First-principles data

Crystal & Case & Functional & Remark & ¹⁷O a_iso [MHz] & ¹⁷O hyperfine principal value (smallest in magnitude) [MHz] & Intermediate-magnitude principal value of the ¹⁷O hyperfine tensor [MHz] & Largest-magnitude ¹⁷O A-tensor principal component [MHz] \\
\hline
amorphous mixed oxide of indium, gallium and zinc in the atomic proportions 5:1:6 & O atom (neighbours Zn at 1.91 Å (which has 3 O), In at 2.14 Å (6 O), In at 2.20 Å (6 O); 2.99 Å from the defect) at an O vacancy holding one H (charge 0; as H on metal; the missing O was bonded to 1 In, 1 Ga and 1 Zn; nearest metals Zn at 1.7 Å, Ga at 1.8 Å, In at 2.3 Å, Zn at 3.4 Å and Zn at 3.5 Å) & r2SCAN & not checked against measurements; a learned potential made the glass; it may ionize in a larger cell; this form is never the stable one in HSE06 & -48.9 & -36.8 & -37.0 & -72.8 \\
amorphous-phase Ga2O3 & O atom (neighbours Ga at 1.88 Å (which has 4 O), Ga at 1.91 Å (3 O), Ga at 1.95 Å (4 O); 2.7 Å from the defect) at an O vacancy holding one H (charge 0; as H on metal; the missing O was bonded to 3 Ga; nearest metals Ga at 1.9 Å, Ga at 2.1 Å, Ga at 2.1 Å, Ga at 3.1 Å and Ga at 3.6 Å) & LAK on r2SCAN geometries & not checked against measurements; a learned potential made the glass; this form is never the stable one in HSE06 & -127 & -119 & -119 & -143 \\
Ga-Zn-O in the amorphous phase (Ga:Zn at. ratio 1:2) & O atom (neighbours Zn at 1.93 Å (which has 4 O), Zn at 1.98 Å (4 O), Zn at 2.00 Å (4 O), Zn at 2.02 Å (4 O); 3.18 Å from the defect) at an O vacancy (charge +1; the missing O was bonded to 1 Ga and 2 Zn; nearest metals Ga at 1.6 Å, Zn at 1.9 Å, Zn at 2.1 Å, Ga at 2.9 Å and Zn at 3.4 Å) & r2SCAN & not checked against measurements; a learned potential made the glass; this form is never the stable one in HSE06 & -28.3 & -19.2 & -19.3 & -46.5 \\
amorphous mixed oxide of indium, gallium and zinc in the atomic proportions 4:2:3 & O atom (neighbours Zn at 2.00 Å (which has 3 O), Zn at 2.10 Å (4 O), In at 2.12 Å (3 O), In at 2.21 Å (6 O); 2.72 Å from the defect) at an O vacancy holding one H (charge 0; as H on metal; the missing O was bonded to 2 In and 2 Zn; nearest metals In at 1.9 Å, Zn at 2.2 Å, In at 2.3 Å, Zn at 2.3 Å and In at 3.3 Å) & LAK on r2SCAN geometries & not checked against measurements; a learned potential made the glass; this form is never the stable one in HSE06 & -35.5 & -28.0 & -28.2 & -50.2 \\